Computed values

| crystal | symmetry | case | functional | remark | result |
|---|---|---|---|---|---|
| VMoIr$_{10}$ | Imm2 | - | PET-OMat-S (machine-learned potential) | - | formation enthalpy -0.24 eV/atom |
| Ni5PdGe3 | Amm2 | - | DFT-HSE06 | doubtful: it relaxed to a cell whose proportions differ from the given one's by over 8% | calculated electronic band gap 0.00 eV |
| Mg4 S1 Se1 Te2 | C2/m | - | SevenNet-0 (machine-learned potential) | - | incompressibility 56 GPa |
| KTlCdHfS4 | I222 | - | DFT-PBEsol | - | electron band mass 0.69 m_e |
| Eu4Sb2O | I4/mmm | +2.4% biaxial strain in the (001) plane | DFT-r2SCAN | doubtful: the average over energy may be far from the value at the Fermi level itself, and can even change the other way | density of states within about 0.2 eV of the Fermi energy 0.364 states/eV per atom |
| La3Au2 | I4/mmm | - | SevenNet-l3i5 (machine-learned potential) | doubtful: it relaxed to a cell whose proportions differ from the given one's by over 8% | lowest ω$_{opt}$(Γ) (< 0 if imaginary) 22.43 cm⁻¹ |
| Ge3NbO8 | Cmmm | - | DFT-r2SCAN | - | formation enthalpy -1.51 eV/atom |
| CsRb$_2$AsO$_4$ | I$\bar{4}$2m | - | DFT-r2SCAN | doubtful | direction-averaged hole mass m$_h$ (harmonic mean) 4.121 m_e |